DFT results

r²SCAN+rVV10 with HSE06 band edges gives Pnma PdSi(011) on Cmcm InVO4(011) (remark: this method failed a lab check: a barrier's change between two metals on one substrate) an n-type SBH of 1.56 eV and a p-type SBH of 3.09 eV.
r²SCAN+rVV10 gives Fm-3m PtIn2(111) on Fm-3m TiN(100), fit 2 a separation work of 1.04 J/m², a shortest interatomic distance across the interface of 2.49 Å and a contact potential across the interface of 1.39 eV.
r²SCAN+rVV10 with HSE06 band edges predicts that tetragonal indium sulfide (001) contacted by tetragonal VNi3(001) (remark: this method failed a lab check: a barrier's change between two metals on one substrate) has an n-type SBH of 0.281 eV and a p-type SBH of 1.65 eV.
r²SCAN+rVV10 predicts that a tetragonal barium titanate (100)/tetragonal Rb2HgO2(001) junction has a separation work of 1.71 J/m², a shortest interatomic distance across the interface of 2.10 Å and a dipole-induced potential shift at the interface of 4.63 eV.
G₀W₀@r²SCAN, before the exciton gives B2 In1 O6 Y1 (space group R-3) a calculated G0W0 band gap without excitonic effects of 6.76 eV.
r²SCAN+rVV10 gives ordered Ga0.75Al0.25N (space group Pm) a cell volume per atom of 11.1 Å³/atom.
r2SCAN predicts that ordered Hf0.5Ti0.5N (space group P4/mmm) has a shear elastic modulus of 182 GPa and an E of 451 GPa.
r²SCAN+rVV10 gives a cubic magnesium indium sulfide (100)/orthorhombic strontium bismuth tantalate (100) junction a shortest interatomic distance across the interface of 1.93 Å and a dipole-induced potential shift at the interface of 0.512 eV.
In the lab, the interface of GaN with TiO2 shows a valence band offset of 0.09 eV (GaN's edge is the higher, oxidised Ti film, XPS) and a conduction band offset of 0.34 eV (GaN's edge is the higher, oxidised Ti film, XPS). r²SCAN+rVV10 with HSE06 band edges gives a hexagonal gallium nitride (11-20)/titanium dioxide (101) (I4_1/amd) stack, fit 2 a hole barrier from GaN into TiO2 of 2.08 eV and an electron barrier from TiO2 into GaN of 1.68 eV.
HSE06 + SOC gives Al0.8125Ga0.1875As0.75Sb0.25/Al0.8125Ga0.1875As0.25Sb0.75 on InP(001) an electron barrier from Al0.8125Ga0.1875As0.75Sb0.25 into Al0.8125Ga0.1875As0.25Sb0.75 of 0.161 eV, a hole barrier from Al0.8125Ga0.1875As0.75Sb0.25 into Al0.8125Ga0.1875As0.25Sb0.75 of -0.395 eV, a calculated E_g(Al0.8125Ga0.1875As0.75Sb0.25) of 1.49 eV and a calculated E_g(Al0.8125Ga0.1875As0.25Sb0.75) of 1.26 eV.
r²SCAN with HSE06 band edges predicts that La on InGaAs2(110) (remark: this method failed a lab check: a barrier's change between two contacts on one III–V crystal; this method failed a lab check: a barrier's change between two nitrides or other such compounds on Si or Ge) has an n-type SBH of 0.146 eV and a p-type SBH of 0.373 eV.
r²SCAN+rVV10 predicts that monolayer TiS3 on Re(10-10) (remark: the sheet didn't stay whole) has an unrelaxed work of adhesion of 5.80 J/m², an interlayer spacing at the contact of 1.76 Å, a WF of the contact of 4.84 eV and a vacuum-level shift ΔE_vac upon sheet adsorption of -0.0193 eV.
r²SCAN+rVV10 with HSE06 band edges gives tin(100)/single-layer indium monoselenide (remark: this method failed a lab check: a barrier's change between two contacts, against spectra) an n-type SBH of 0.244 eV and a p-type SBH of 2.17 eV.
r²SCAN+rVV10 with HSE06 band edges predicts that a tetragonal zinc fluoride (100)/orthorhombic calcium stannate (001) stack has a hole barrier from ZnF2 into CaSnO3 of -1.18 eV and an electron barrier from CaSnO3 into ZnF2 of 0.762 eV.
r²SCAN+rVV10 predicts that Al1 Ge1 Se1 (space group R-3m) has a net magnetic moment μ of 0.00 μB/atom.
r²SCAN+rVV10 with HSE06 band edges gives a hexagonal praseodymium bromide (10-10)/cubic gallium arsenide (111)B stack (remark: 4f levels left out) a hole barrier from PrBr3 into GaAs of -2.75 eV and an electron barrier from GaAs into PrBr3 of 0.255 eV.
HSE06 + SOC gives the InxGa1−xAs (x = 0.5625)/In0.75Al0.25As0.25P0.75 heterojunction on a (001) InP substrate an electron barrier from In0.5625Ga0.4375As into In0.75Al0.25As0.25P0.75 of 0.521 eV, a hole barrier from In0.5625Ga0.4375As into In0.75Al0.25As0.25P0.75 of 0.432 eV, a calculated E_g(In0.5625Ga0.4375As) of 0.601 eV and a calculated E_g(In0.75Al0.25As0.25P0.75) of 1.55 eV.
As measured, Ta on GaAs has a Schottky barrier for electrons of 0.85 eV (300 K, n-type, highest reported value). r²SCAN with HSE06 band edges predicts that tantalum/gallium arsenide (110) (remark: this method failed a lab check: a barrier's change between two contacts on one III–V crystal; this method failed a lab check: a barrier's change between two nitrides or other such compounds on Si or Ge) has an n-type SBH of 0.840 eV and a p-type SBH of 0.386 eV.
r²SCAN+rVV10 predicts that a tetragonal barium ditelluride (101)/tetragonal bismuth oxyfluoride (001) junction has a separation work of 0.496 J/m², a shortest interatomic distance across the interface of 2.54 Å and a dipole-induced potential shift at the interface of -0.0839 eV.
r²SCAN with HSE06 band edges predicts that a-ZrO2 with an AlTa overlayer (remark: a learned potential made the glass; doubtful) has a p-type SBH of 4.23 eV.
r²SCAN+rVV10 predicts that antifluorite-type sodium oxide (110) with an iron(110) overlayer (remark: this method failed a lab check: a work of adhesion's change between two substrates) has an ideal work of separation (W_sep) of 1.76 J/m², a work of adhesion (capped at twice the metal surface energy) of 1.76 J/m² and a contact angle θ of 112 deg.
r²SCAN+rVV10 with HSE06 band edges gives P4/mmm FeNi(101) on Fm-3m Mg2Sn(111) (remark: this method failed a lab check: a barrier's change between two metals on one substrate) an n-type SBH of -0.00200 eV and a p-type SBH of 0.0431 eV.
r²SCAN+rVV10 with HSE06 band edges predicts that a cubic zinc telluride (111)A/rhombohedral Bi2Te2Se(0001) stack, fit 2 has a hole barrier from ZnTe into Bi2Te2Se of 0.855 eV and an electron barrier from Bi2Te2Se into ZnTe of 2.59 eV.
r²SCAN+rVV10 with HSE06 band edges gives a cubic copper tantalum sulfide (100)/tetragonal zirconia(001) stack a hole barrier from Cu3TaS4 into ZrO2 of 3.59 eV and an electron barrier from ZrO2 into Cu3TaS4 of 0.742 eV.